Within r2SCAN+rVV10, an isolated Sb adatom on H-covered Ru(0001) (1 ML H, fcc sites) is found to have a distance to the closest Ru atom at the energetically most favorable site of 2.63 Å, an adatom height at the lowest-energy site, relative to the outermost atom of the clean surface of 1.17 Å, a Bader charge at the most stable site of 0.39 e and a magnitude of the adatom's Hirshfeld magnetic moment (spin only) at the lowest-energy site of 0.00 μ_B.